Computed values

- zinc blende gallium phosphide, silicon atom occupying a phosphorus lattice site, charge 0, spin 1/2, about Cs symmetry, nucleus: P with 4 Ga at 2.36 to 2.39 Å, 3.82 Å from the atom with the most spin, mean of 2 alike: PBEsol on HSE06 geometries (remark: probably depends on the cell's size; sensitive to the k-mesh; the isotropic part lacks core polarization; in a test radical the isotropic part was over 25% off the all-electron value) isotropic component of the phosphorus-31 hyperfine tensor 17.8 MHz, ³¹P anisotropic hyperfine coupling constant b (A∥ = a + 2b) 16.1 MHz
- C2H6 adsorbed on α-cristobalite SiO2(101) with 4.9 F per nm², intact molecule, surface coverage 0.61 nm^-2: r²SCAN+rVV10 (remark: not checked against measurements) adsorption energy E_ads (negative = exothermic) -0.24 eV